Within rev-vdW-DF2, the fragmentation of adsorbed SiClN(CH3)2 into N(CH3)2 and SiCl adspecies on Si-terminated t-WSi2(112) (remark: this method missed its lab check) is found to have an intrinsic activation energy of the surface step, from the adsorbed reactant of 0.10 eV.
CH3Cl* → CH3* + Cl* on the Al-terminated RuAl(100) surface was studied in r2SCAN+rVV10//rev-vdW-DF2 (remark: the same calculation in rev-vdW-DF2 missed its lab check), where its intrinsic activation energy of the surface step, from the adsorbed reactant equals 0.35 eV and its transition-state energy referenced to the vapor-phase reactant equals -0.05 eV.
Within r2SCAN+rVV10//rev-vdW-DF2, CH3CH* → CH2CH* + H* on Ru/Si-terminated RuSi(110) with the CsCl structure (remark: the same calculation in rev-vdW-DF2 missed its lab check) is found to have an intrinsic activation energy of the surface step, from the adsorbed reactant of 0.33 eV.
Within RPBE//rev-vdW-DF2, the surface reaction Pt(CH2)_ad → Pt_ad + CH2_ad on PtSi(011) (Si-terminated, b < a < c axis convention) (remark: the saddle has no imaginary mode on a rigid slab) is found to have an intrinsic activation energy of the surface step, from the adsorbed reactant of 0.54 eV.
the reaction Rh(acac)3* → Rh(acac)2* + acac* on Rh(111) precovered with 3.8 NH per nm² (1.57 nm² cell, acac: acetylacetonate) was studied in r2SCAN+rVV10//rev-vdW-DF2 (remark: the same calculation in rev-vdW-DF2 missed its lab check on clean surfaces' barriers; the energy of spin polarization is rev-vdW-DF2's; only an estimate, as no saddle converged; the slab's lower magnetic state isn't used), where its intrinsic activation energy of the surface step, from the adsorbed reactant equals 1.51 eV.
SiHCH3* → SiCH3* + H* on the Si-terminated NbSi2(10-12) surface was studied in rev-vdW-DF2 (remark: this method missed its lab check), where its intrinsic activation energy of the surface step, from the adsorbed reactant equals 0.03 eV.
the dissociation of adsorbed CH2CC into adsorbed CHCC and H on Ru(10-15) was studied in optB88-vdW//rev-vdW-DF2 (remark: the same calculation in rev-vdW-DF2 missed its lab check), where its intrinsic activation energy of the surface step, from the adsorbed reactant equals 0.94 eV.
Within RPBE//rev-vdW-DF2, the reaction AlHF2* → AlHF* + F* on W(110) is found to have an intrinsic activation energy of the surface step, from the adsorbed reactant of 0.51 eV and a transition-state energy referenced to the vapor-phase reactant of -1.44 eV.
Within rev-vdW-DF2, CH3N* → CH2N* + H* on the Si-terminated CoSi2(111) surface (remark: this method missed its lab check) is found to have an intrinsic activation energy of the surface step, from the adsorbed reactant of 0.68 eV.
Within rev-vdW-DF2, the elementary step CH3C(CH2)NC* → CH2C(CH2)NC* + H* at the Ni/Si-terminated (111) surface of NiSi (remark: this method missed its lab check; the surface itself rearranges; the barrier may be far too high, as the path may not begin at the reactant's lowest pose) is found to have an intrinsic activation energy of the surface step, from the adsorbed reactant of 1.34 eV.
the reaction HCl* → Cl* + H* on Si-terminated Mo3Si(110) was studied in rev-vdW-DF2 (remark: this method missed its lab check; the saddle is mainly another motion than the bond's breaking), where its intrinsic activation energy of the surface step, from the adsorbed reactant equals 0.06 eV and its transition-state energy referenced to the vapor-phase reactant equals -0.23 eV.
the dissociation step *CNH → *NH + *C on the Si-terminated (10-12) facet of TaSi2 was studied in RPBE//rev-vdW-DF2 (remark: the barrier may be far too high, as the path may not begin at the reactant's lowest pose), where its intrinsic activation energy of the surface step, from the adsorbed reactant equals 1.20 eV.
the dissociation of adsorbed NH2 into adsorbed NH and H on Mo(110) was studied in r2SCAN+rVV10//rev-vdW-DF2 (remark: the same calculation in rev-vdW-DF2 missed its lab check), where its intrinsic activation energy of the surface step, from the adsorbed reactant equals 0.50 eV.
Within r2SCAN+rVV10//rev-vdW-DF2, CH3CHCH2(ads) → CH3CCH2(ads) + H(ads) on Al-terminated γ-TiAl(110) (remark: the same calculation in rev-vdW-DF2 missed its lab check; the slab's lower magnetic state isn't used) is found to have an intrinsic activation energy of the surface step, from the adsorbed reactant of 0.47 eV and a transition-state energy referenced to the vapor-phase reactant of 0.02 eV.
cyclo[CH(SiI2)CHCHCHCH]* -> (Cp)* + SiI2* on Co/Si-terminated CoSi(100) was studied in RPBE//rev-vdW-DF2 (remark: a bond is so stretched that an adsorbate may be little more than its pieces; the barrier may be far too high, as the path may not begin at the reactant's lowest pose), where its intrinsic activation energy of the surface step, from the adsorbed reactant equals 0.72 eV.
CH3N(CH)CH2* → CH3NCH* + CH2* on Cu(111) was studied in r2SCAN+rVV10//rev-vdW-DF2 (remark: the same calculation in rev-vdW-DF2 missed its lab check), where its intrinsic activation energy of the surface step, from the adsorbed reactant equals 1.26 eV.
Within RPBE//rev-vdW-DF2, the dissociation of Al(N(CH3)2)Cl* into AlCl* and N(CH3)2* on Al/Sc-terminated Al3Sc(111) is found to have an intrinsic activation energy of the surface step, from the adsorbed reactant of 0.58 eV.
the reaction Al(CH3CH(CH2)CH3)(Cp)* → Al(Cp)* + CH3CH(CH2)CH3* on Al/Rh-terminated RhAl(110) was studied in rev-vdW-DF2 (remark: this method missed its lab check), where its intrinsic activation energy of the surface step, from the adsorbed reactant equals 1.06 eV.
the cleavage of adsorbed TiNCl2 into adsorbed TiCl2 and one N adatom on the (N,Ti)-terminated (100) face of TiN was studied in rev-vdW-DF2 (remark: this method missed its lab check), where its intrinsic activation energy of the surface step, from the adsorbed reactant equals 2.82 eV.
Within r2SCAN+rVV10//rev-vdW-DF2, the reaction CNC(CH2)NC* → CH2CNC* + CN* on Ni(111) (remark: the same calculation in rev-vdW-DF2 missed its lab check) is found to have an intrinsic activation energy of the surface step, from the adsorbed reactant of 1.38 eV.
Within rev-vdW-DF2, the formation of AlH2* and Me-amd* from AlH2(Me-amd)* on the NiAl(110) surface terminated by aluminum and nickel (Me-amd: N,N'-dimethylacetamidinate) (remark: this method missed its lab check) is found to have an intrinsic activation energy of the surface step, from the adsorbed reactant of 0.67 eV and a transition-state energy referenced to the vapor-phase reactant of -1.48 eV.
the reaction CH3CHCH2* → CH2CHCH2* + H* on Ir(211) precovered with 3.7 O per nm² (1.09 nm² cell) was studied in r2SCAN+rVV10//rev-vdW-DF2 (remark: the same calculation in rev-vdW-DF2 missed its lab check on clean surfaces' barriers; the barrier may be too high, as the path starts above the reactants' lowest state), where its intrinsic activation energy of the surface step, from the adsorbed reactant equals 0.47 eV, its Ea,rev (from separately adsorbed products) equals 0.90 eV and its coverage-induced shift of the transition-state energy from its clean-surface value, both relative to the gas phase equals 1.12 eV.
Within RPBE//rev-vdW-DF2, N2* -> 2 N* on Al-terminated Al3Ti(110) (remark: the reactant is unbound in this method, so this means little) is found to have an intrinsic activation energy of the surface step, from the adsorbed reactant of 0.32 eV.
the elementary step CH2C(CH2)NH* → CH2C(CH2)N* + H* on the Ni-terminated (100) surface of δ-Ni2Si (axes b < a < c) was studied in r2SCAN+rVV10//rev-vdW-DF2 (remark: the same calculation in rev-vdW-DF2 missed its lab check), where its intrinsic activation energy of the surface step, from the adsorbed reactant equals 1.14 eV.